First-principles data

Crystal	Case	Method	Hirshfeld charge of the Pb atom (in the sixth atomic layer) [e]	Hirshfeld charge of the Pb atom (in the ninth atomic layer) [e]
H-covered Si(001)-2×1	neutral Pb atom on Si's site, 2.36 nm² cell	r²SCAN+rVV10	0.07	0.07